DFT results

C20H15AuN2Sn in No. 15 was studied in r2SCAN+rVV10, where its electrons per atom (filled shells, Sn 5s) equals 1.0, its band centre from the valence band top (filled shells, Sn 5s) equals -6.66 eV, its electrons per atom (filled shells, Sn 5p) equals 1.6, its band centre from the valence band top (filled shells, Sn 5p) equals -3.09 eV, its electrons per atom (filled shells, C 2p) equals 2.9 and its band centre from the valence band top (filled shells, C 2p) equals -3.79 eV.

Within r2SCAN shifted to the HSE06 gap, BiSrNaO3 in No. 11 is found to have an onset of direct absorption at 1 per μm of 3.47 eV, a computed onset above band gap of 0.17 eV, an onset of direct absorption at 10 per μm of 4.10 eV, a direct absorption at 589 nm of 0.00 per μm and an efficiency of an ideal solar cell 0.5 μm thick by direct absorption of 1.3 %.

Within DFT (r2SCAN), ZnPdNi2Sc4 in No. 166 is found to have an interband ε2 (0.5 eV) of 48, an interband ε2 (0.75 eV) of 21, an interband ε2 (1 eV) of 11, an interband ε2 (1.25 eV) of 7.7, an interband ε2 (1.5 eV) of 6.8 and an interband ε2 (2 eV) of 8.4.

Within hybrid DFT (HSE06), ordered Cs0.5K0.5EuI3 in No. 38 is found to have a computed least direct gap of 3.31 eV and a computed band gap with spin-orbit coupling of 3.03 eV.

Ba5Bi2O2 in C2/m was studied in r2SCAN shifted to the HSE06 gap + SOC, where its refractive index at 589 nm (nearly perpendicular to the bc plane) equals 3.31, its refractive index at 589 nm (along b) equals 3.19 and its refractive index at 589 nm (at 7° from c) equals 3.66.

Within DFT (r2SCAN), AgYOS in No. 54 is found to have an energy above hull of 52 meV/atom, a cohesive energy of 5.39 eV/atom and a density of 5.86 g/cm³.

Within DFT (r2SCAN), TiCuAgZn in F-43m is found to have a colour CIELAB (L*) of 70, a colour CIELAB (a*) of 7, a colour CIELAB (b*) of 3 and a colour CIELAB (C*) of 8.

Within DFT (r2SCAN), Al2PtPdTi2 in No. 187 is found to have a states at the Fermi level per eV per atom of its element (Ti 3d) of 0.85, a states at the Fermi level per eV per atom of its element (Pd 4d) of 0.18, a states at the Fermi level per eV per atom of its element (Pt 5d) of 0.18 and a states at the Fermi level per eV per atom of its element (Al 3p) of 0.25.

C18H12Br2N2Pd in P-1 was studied in r2SCAN+rVV10 shifted to the HSE06 gap, where its refractive index at long wavelengths equals 2.07, its electronic permittivity equals 4.27, its refractive index at 589 nm equals 2.25, its birefringence at long wavelengths equals 0.653, its birefringence at 589 nm equals 0.842 and its onset of direct absorption at 1 per μm equals 2.55 eV.

Within DFT (r2SCAN), Re3S4Br in No. 14 is found to have a shear modulus of 16.7 GPa, a Young's modulus of 39.2 GPa, a Poisson ratio of 0.17, a density of 6.65 g/cm³, a hydrostatic bulk modulus of 15.0 GPa and a universal anisotropy index of 4.6.

Within DFT (r2SCAN), Ra2PuO2(PO4)2 in C2/m is found to have a mean electron mass of 7.80 m_e.

Within DFT (r2SCAN), Pd5GaP in P4/mmm is found to have a permittivity at 633 nm (ε1) of -3.7 and a permittivity at 633 nm (ε2) of 32.

Within DFT (r2SCAN), AlPdSc4 in No. 216 is found to have a plasma frequency of 1.16 eV, a rms Fermi velocity of 1.18 ×10⁵ m/s, a resistivity times mean free path of 48.1 ×10⁻¹⁶ Ω m² and a spin polarisation of current of 39 %.

Zn2PtHf in No. 63 was studied in DFT (r2SCAN), where its interband ε2 (3 eV) equals 12 and its interband ε2 (5 eV) equals 7.3.

GaRu2ScC in No. 63 was studied in DFT (r2SCAN), where its mean Bader basin volume (Sc) equals 10.1 Å³, its mean Bader basin volume (Ru) equals 17.8 Å³, its mean Bader basin volume (Ga) equals 13.8 Å³ and its mean Bader basin volume (C) equals 11.0 Å³.

Within r2SCAN+U+rVV10, MnCa2BaCl8 in No. 10 is found to have a mean Bader charge (Ba) of 1.62 e, a mean Bader charge (Ca) of 1.61 e, a mean Bader charge (Mn) of 1.48 e and a mean Bader charge (Cl) of -0.79 e.